Calculated properties

EAM (force field) gives monoclinic FeCo4Pd [Cm] an incompressibility of 170 GPa.
PBEsol predicts that orthorhombic PbZrO3 (lead zirconium oxide) [Amm2] has a calculated band gap of 2.6 eV.
MACE-MPA-0 (machine-learned potential) predicts that the 1T-palladium ditelluride(10-10) surface (thickness t = 3.5 Å) has a surface energy of 0.2 J/m^2.
HSE06@PBE predicts that the (010) surface of cotunnite-type CaH2 [Pnma] (7.1 Å film) has a calculated band gap of 4.3 eV.
HSE03 predicts that the monoclinic Al6P3As2Sb(100) surface [C2] (thickness t = 6.0 Å) has a VBM depth below vacuum of 5.5 eV.
r2SCAN predicts that a neutral vacancy on the oxygen sublattice (site 1 of 4) in orthorhombic Al2SiO5 [Pnnm] (supercell size: 32 atoms) has a largest host-atom relaxation distance of 0.259 angstrom.
PBE+D3 predicts that a two-dimensional crystal of rhombohedral B4N3P [R-3m] (2-layer stack) has an EA of 3.2 eV.
PBE gives the tetragonal RhNiAs(100) surface [P4/nmm] (thickness t = 8.9 Å) a work function of 4.8 eV.
PBEsol gives hexagonal TaNb3N4 [P-6m2] an electronic density of states near the Fermi level (within about 0.4 eV) of 0.114 states/eV per atom.
r2SCAN predicts that tetragonal Na4SSe [P4/mmm] has a formation energy of -1.3 eV per atom.
r2SCAN gives tetragonal TaNbRu3Co3 [P4mm] an electronic density of states near the Fermi level (within about 0.4 eV) of 1.036 states/eV per atom.
PBEsol predicts that a bromine substitutional on sulfur in B1 scandium monosulphide (1 of 16 replaced) has an electronic density of states near the Fermi level (within about 0.4 eV) of 0.527 states/eV per atom.
PBEsol predicts that TaNbC2 [P-6m2] has an electronic density of states near the Fermi level (within about 0.4 eV) of 0.388 states/eV per atom.
PBE+D3(BJ) predicts that a two-dimensional crystal of GaSe (gallium(II) selenide) has an EA of 4.0 eV.
MACE-MPA-0 (machine-learned potential) predicts that the orthorhombic dicobalt silicide(100) surface (thickness t = 7.2 Å) has a surface energy of 2.3 J/m^2.
RPBE gives a (110) surface slab of Li (metallic lithium) (~10 Å thick, outermost Li replaced by Pb) a calculated band gap of 0.0 eV.